DFT results

DFT-PBEsol run on GaCrB2O6 (space group #148) finished: speed of sound (longitudinal, polycrystalline) = 8.800 km s⁻¹, polycrystalline transverse sound velocity = 4.954 km s⁻¹, θD from elastic constants = 801.3 K
rVV10 run on MoWNbS6 (space group #156), -3% uniaxial strain along [11-20] finished: volume = 18.6 Å^3/atom
SevenNet-0+D3(BJ) (machine-learned potential) run on Cs2MgMnAg2S4 (space group C222) finished: softest optical mode frequency at q = 0 (negative if unstable) = 25.92 cm^-1
SevenNet-l3i5 (machine-learned potential) run on TlIBr6 (space group #166) finished: enthalpy of formation = -0.22 eV/atom
BLYP run on TiSrF6 (space group #166) (remark: doubtful: it includes the strain energy of another functional's geometry) finished: enthalpy of formation = -3.82 eV/atom
PET-OMat-S (machine-learned potential) run on In2FeS4 (space group #82) finished: softest optical mode frequency at q = 0 (negative if unstable) = 79.96 cm^-1
MACE-MPA-0 (machine-learned potential) run on Al4BNP4 (space group #160) finished: volume = 16.7 Å^3/atom
vdW-DF-cx run on SnCaSb2O8 (space group #12) finished: enthalpy of formation = -1.73 eV/atom
DFT-HSE06 run on Fe2LaBaO6 (space group #123) (remark: doubtful: it includes the strain energy of another functional's geometry) finished: enthalpy of formation = -2.38 eV/atom
DFT-PBEsol run on CoMo5Nb2 (space group #47) finished: magnetization M = 0.19 Bohr magnetons per atom
DFT-r2SCAN run on Cu3Cr (space group #139) finished: DOS near EF (about ±0.4 eV) = 0.272 states/eV per atom, Hill-averaged shear modulus GH = 57.98 GPa, Young's modulus (Voigt–Reuss–Hill average) = 152.8 GPa, highest Gamma-point phonon wavenumber of the calculated cell = 267.6 cm^-1, largest on-site spin moment = 3.482 Bohr magnetons, orbital magnetic moment of the most magnetic element = -0.016 Bohr magnetons
DFT-PBEsol run on AlAuNi2 (space group #216) finished: enthalpy of formation = -0.28 eV/atom
DFT-r2SCAN run on K2SnSeTe (space group P21/m), +0.75% uniaxial strain along [010] finished: volume = 39.6 Å^3/atom
mBJ run on Hg3ZnTe4 (space group Pc) finished: hole effective mass mh* harmonically averaged over directions = 0.118 m_0
DFT-PBEsol run on Ce2SnO (space group P4/nmm) finished: density = 7.365 g/cm³, nearest-neighbor distance averaged over all atoms = 2.562 angstrom, length of lattice vector a = 4.575 angstrom, unit cell dimension c = 8.940 angstrom, average distance from the Ce site to the atoms in its nearest-neighbour shell = 2.389 angstrom
SevenNet-l3i5 (machine-learned potential) run on CuCoAlIr (space group #156) finished: volume = 13.0 Å^3/atom
EAM (force field) run on Cu3Pt2Ni (space group #47) finished: softest optical mode frequency at q = 0 (negative if unstable) = 47.76 cm^-1
rev-vdW-DF2 run on CuNCO (space group #11) finished: compression modulus = 14 GPa
DFT-PBEsol run on NbAl2BaO6 (space group #121) finished: volume = 10.6 Å^3/atom
r2SCAN+D3(BJ) run on Mo2Pt2S5Te3 (space group P3m1) finished: enthalpy of formation = -0.25 eV/atom
PBEsol+D3(BJ) run on HgMgS2 (space group R3m) finished: conduction-band effective mass = 0.11 m_0
SevenNet-l3i5 (machine-learned potential) run on Zr5S4 (space group I4/m), +1.5% biaxial strain in the (001) plane finished: strain energy per atom = 4.897 meV per atom, mean in-plane stress (negative in compression) = 2.418 GPa
DFT-HSE06 run on Cr2AgScO8 (space group #119) finished: conduction-band effective mass = 1.25 m_0
rVV10 run on CF3I (space group #64) (remark: doubtful: this method may have relaxed the cell to another structure than the given one) finished: hole effective mass mh* harmonically averaged over directions = 1.623 m_0
SevenNet-l3i5 (machine-learned potential) run on Ga4NiRu2Y (space group #166) finished: stiffness matrix element C44 = 40.82 GPa, ν_VRH = 0.360, speed of sound (longitudinal, polycrystalline) = 4.508 km s⁻¹, polycrystalline transverse sound velocity = 2.106 km s⁻¹, θD from elastic constants = 280.3 K
DFT-r2SCAN run on Fe2VScC (space group #123) (remark: doubtful: a missing or small moment may come from starting with too little spin, or none) finished: DOS near EF (about ±0.2 eV) = 1.090 states/eV per atom
DFT-PBEsol run on InCuTiCl6 (space group P312), +1.5% biaxial strain in the (0001) plane, other dimensions held finished: theoretical minimum vertical band gap = 0.407 eV
HSE12s run on V5MgO12 (space group #5) finished: magnetization M = 0.17 Bohr magnetons per atom
SevenNet-0 (machine-learned potential) run on CoCuP2O7 (space group #5) (remark: without LO-TO splitting) finished: highest optical phonon frequency at Γ = 1012 cm^-1
DFT-PBEsol run on Zr2TaMn3 (space group P4/mmm) finished: volume = 14.9 Å^3/atom
DFT-r2SCAN run on Al4Pd5Y (space group #123), -1.5% uniaxial strain along [100] (remark: doubtful: the k-mesh, or the interpolation on it, may be too coarse) finished: average strain perpendicular to the loading direction = 0.512 %
DFT-r2SCAN run on NiPt4Co2Mn (space group #10) finished: DOS near EF (about ±0.2 eV) = 0.702 states/eV per atom, spin polarization P close to the Fermi level = -48.13 %, largest on-site spin moment = 3.818 Bohr magnetons